First-principles data

## ZnBi2F8(010) slab (space group No. 12), t_film = 11.0 Å
WC results
remark: doubtful: it includes the strain energy of another functional's geometry
surface energy σ: 0.45 J/m^2

## Li2HfBr6 (space group No. 162)
SevenNet-0+D3(BJ) (machine-learned potential) results
shear modulus (VRH average): 8.17 GPa
aggregate Young's modulus Y (VRH): 20.87 GPa
single-crystal elastic constant C11: 39.91 GPa
single-crystal elastic constant C12: 12.88 GPa
single-crystal elastic constant C13: 4.80 GPa
single-crystal elastic constant C33: 23.24 GPa